compound, symmetry, case, method, density of states within about 0.2 eV of the Fermi level [states/eV per atom], spin polarisation near the Fermi level [%], largest spin moment on one atom [μB]
FeCoPt4Ni2, I4/mmm, "(100) surface, 7.6 Å film", DFT-HSE06, 0.296, -30.17, 3.696